Calculated properties

We ran r2SCAN on Pt dissolved in hafnium nitride (HfN) (#225) (element-rich limits at μi = μi(pure element) or where a vacancy formation energy reaches zero, other compounds neglected) (remark: not checked against measurements) and found that its Q_int (equilibrium, Hf-rich, from the most stable site) is 8.18 eV and its Q_int (equilibrium, N-rich, from the most stable site) is 7.69 eV.
When dissolved Si in WN (Pm-3m) (rich limits set by the pure elements or spontaneous vacancies, ignoring other compounds) is calculated with RPBE on r2SCAN geometries (remark: not checked against measurements; this route is in doubt), the Q_int (equilibrium, W-rich, from the most stable site) is 6.47 eV and the Q_int (equilibrium, N-rich, from the most stable site) is 6.47 eV.
We ran optB86b-vdW on r2SCAN geometries on Ru dissolved in cobalt disilicide (CoSi₂) (#225) (element-rich limits at μi = μi(pure element) or where a vacancy formation energy reaches zero, other compounds neglected) (remark: not checked against measurements) and found that its Q_int (equilibrium, Co-rich, from the most stable site) is 2.56 eV and its Q_int (equilibrium, Si-rich, from the most stable site) is 2.65 eV.
We ran optB86b-vdW on r2SCAN geometries on Ag dissolved in titanium nitride (TiN) (#225) (element-rich limits at μi = μi(pure element) or where a vacancy formation energy reaches zero, other compounds neglected) (remark: not checked against measurements) and found that its Q_int (equilibrium, Ti-rich, from the most stable site) is 7.34 eV and its Q_int (equilibrium, N-rich, from the most stable site) is 9.65 eV.
We ran PBEsol on r2SCAN geometries on Si dissolved in titanium (Ti) (#194) (remark: the same calculation in r2SCAN missed its lab check) and found that its equilibrium interstitial diffusion activation energy Q, measured from its lowest-energy site is 2.56 eV.
We ran r2SCAN on Ru dissolved in niobium nitride (NbN) (#187) (element-rich limits at μi = μi(pure element) or where a vacancy formation energy reaches zero, other compounds neglected) (remark: not checked against measurements) and found that its Q_int (equilibrium, Nb-rich, from the most stable site) is 8.39 eV and its Q_int (equilibrium, N-rich, from the most stable site) is 11.05 eV.
When Ru dissolved in tantalum (Ta) (#229) is calculated with optB86b-vdW on r2SCAN geometries (remark: the same calculation in r2SCAN missed its lab check; this route is in doubt), the equilibrium interstitial diffusion activation energy Q, measured from its lowest-energy site is 4.61 eV.
We ran r2SCAN on Cu dissolved in niobium nitride (Nb₄N₃) (#139) (element-rich limits at μi = μi(pure element) or where a vacancy formation energy reaches zero, other compounds neglected) (remark: not checked against measurements; this route is in doubt) and found that its Q_int (equilibrium, Nb-rich, from the most stable site) is 4.32 eV and its Q_int (equilibrium, N-rich, from the most stable site) is 5.95 eV.
When dissolved Ti in Mo2N (I41/amd) (rich limits set by the pure elements or spontaneous vacancies, ignoring other compounds) is calculated with r2SCAN (remark: not checked against measurements; the host's order may not be its lowest; the perfect host can distort, which makes this less sure; a lower, rearranged form of the interstitial may be missing; this route is in doubt), the Q_int (equilibrium, Mo-rich, from the most stable site) is 7.72 eV and the Q_int (equilibrium, N-rich, from the most stable site) is 7.74 eV.
When Li dissolved in tungsten disilicide (WSi₂) (#139) (element-rich limits at μi = μi(pure element) or where a vacancy formation energy reaches zero, other compounds neglected) is calculated with PBEsol on r2SCAN geometries (remark: not checked against measurements; may not be converged with the cell's size; this route is in doubt), the Q_int (equilibrium, W-rich, from the most stable site) is 5.52 eV and the Q_int (equilibrium, Si-rich, from the most stable site) is 4.95 eV.
When Ru dissolved in ditungsten carbide (W₂C) (#162) (element-rich limits at μi = μi(pure element) or where a vacancy formation energy reaches zero, other compounds neglected) is calculated with PBEsol on r2SCAN geometries (remark: not checked against measurements), the Q_int (equilibrium, W-rich, from the most stable site) is 5.18 eV and the Q_int (equilibrium, C-rich, from the most stable site) is 5.28 eV.
We ran optB86b-vdW on r2SCAN geometries on Ru dissolved in tantalum carbide (TaC) (#225) (element-rich limits at μi = μi(pure element) or where a vacancy formation energy reaches zero, other compounds neglected) (remark: not checked against measurements) and found that its Q_int (equilibrium, Ta-rich, from the most stable site) is 7.63 eV and its Q_int (equilibrium, C-rich, from the most stable site) is 8.23 eV.
We ran r2SCAN on Cu dissolved in hafnium diboride (HfB₂) (#191) (element-rich limits at μi = μi(pure element) or where a vacancy formation energy reaches zero, other compounds neglected) (remark: not checked against measurements; may not be converged with the cell's size; this route is in doubt) and found that its Q_int (equilibrium, Hf-rich, from the most stable site) is 9.19 eV and its Q_int (equilibrium, B-rich, from the most stable site) is 8.37 eV.
When Mo dissolved in nickel monosilicide (NiSi) (#62) (element-rich limits at μi = μi(pure element) or where a vacancy formation energy reaches zero, other compounds neglected) is calculated with optB86b-vdW on r2SCAN geometries (remark: not checked against measurements), the Q_int (equilibrium, Ni-rich, from the most stable site) is 3.58 eV and the Q_int (equilibrium, Si-rich, from the most stable site) is 4.56 eV.
When Si dissolved in tantalum nitride (Ta₄N₅) (#87) (element-rich limits at μi = μi(pure element) or where a vacancy formation energy reaches zero, other compounds neglected) is calculated with optB86b-vdW on r2SCAN geometries (remark: not checked against measurements), the Q_int (equilibrium, Ta-rich, from the most stable site) is 4.61 eV and the Q_int (equilibrium, N-rich, from the most stable site) is 6.82 eV.
When Cu dissolved in hafnium (Hf) (#194) is calculated with RPBE on r2SCAN geometries (remark: the same calculation in r2SCAN missed its lab check; this route is in doubt), the equilibrium interstitial diffusion activation energy Q, measured from its lowest-energy site is 2.11 eV.